Ti2AlC (space group R-3m), neutral Al vacancy, 28-atom cell
functional: r²SCAN
density of states within about 0.4 eV of the Fermi level: 0.468 states/eV per atom

WZr2Si2 (space group P4/mbm, No. 127)
functional: HSE06
density of states within about 0.4 eV of the Fermi level: 0.272 states/eV per atom
highest zone-centre vibration of the computed cell: 453.7 cm⁻¹

GaPt7Ca2P3 (space group I-4m2, No. 119), neutral Vac_Pt defect (site 3 of 4), 26-atom cell
functional: HSEsol
density of states within about 0.4 eV of the Fermi level: 0.279 states/eV per atom

beta-Pt3Nb
functional: LDA
density of states within about 0.4 eV of the Fermi level: 0.529 states/eV per atom

Mg5Ca2As3N2 (space group I4/mmm, No. 139), Sn_As defect (12-fold site), 1 in 12
functional: HSE06
density of states within about 0.4 eV of the Fermi level: 0.184 states/eV per atom

Ta2Si (ditantalum silicide) (space group I4/mcm, No. 140), In_Si defect, 1 in 8
functional: HISS
density of states within about 0.4 eV of the Fermi level: 0.418 states/eV per atom

Ca2Pt3AlGe4 (space group P-4m2), neutral Ge interstitial, 30-atom cell
functional: GGA-PBEsol
density of states within about 0.4 eV of the Fermi level: 0.361 states/eV per atom

YbCoIn5 (space group P4/mmm), Pb substituting for In (12-fold site), 1 in 20
functional: HISS
remark: doubtful
density of states within about 0.4 eV of the Fermi level: 0.313 states/eV per atom